Calculated properties

Compound & Case & Functional & Remark & Result \\
\hline
rutile TiO$_2$ & nearest-neighbor Vac$_{\mathrm{O}}$–H$_{\mathrm{i}}$ pair, charge +1, C2v symmetry, local vibrational mode: the highest of 2 & r2SCAN & the perfect host has unstable modes in r2SCAN; the H fills the vacancy & kinetic energy distribution (KED) fraction for the H atom in the defect 0.92; angle between the c axis and the displacement of the defect H atom 90 ° \\
a free-standing (011) film of 8 cation layers cut from monoclinic (P21/c) Hf0.5Zr0.5O2 & Hf and Zr in alternate planes, 2×1 cell, bare & r²SCAN on r²SCAN+rVV10 geometries & not checked against measurements & E$_{surf}$ (mean of both faces) 1.67 J m-2; E$_{rel}$ (reference: bulk monoclinic P21/c) 488.6 meV per cation; magnitude of the vacuum potential step across the slab 0.00 eV \\
single C dopant replacing a host atom 2.2 Å under the Nb(110) surface & relaxed C position: off-site & rev-vdW-DF2 & metastable, as a structure with a displaced host atom lies over 1 eV lower & C height above the topmost atoms of the clean surface -1.25 angstrom; displacement Δr of C from its nominal lattice site 1.53 angstrom; nearest C–Nb separation 2.10 angstrom; AIM atomic charge q_C -1.52 e; max. host atom displacement 0.48 angstrom \\
amorphous In-Ga-O with In:Ga = 1:1 & In atom (neighbours O at 2.07, 2.10, 2.13, 2.19, 2.20 and 2.30 Å; nearest metal In at 3.17 Å; 2.67 Å from the defect) at interstitial H (charge 0; as H on metal; nearest metals Ga at 1.9 Å, Ga at 2.5 Å, In at 2.7 Å, Ga at 2.7 Å and In at 2.7 Å) & r2SCAN & a learned potential made the glass; this method's Ga and In couplings were 30 to 70% too small in two measured radicals; the isotropic part lacks core polarization; this form is never the stable one in HSE06 & ¹¹⁵In hyperfine tensor average (A$_{xx}$ + A$_{yy}$ + A$_{zz}$)/3 -56.1 MHz; A$_{min}$(¹¹⁵In) (hyperfine principal value of smallest magnitude) -55.6 MHz; ¹¹⁵In hyperfine interaction along the principal axis of second-strongest coupling -56.0 MHz; largest-magnitude principal value of the ¹¹⁵In hyperfine tensor -56.7 MHz \\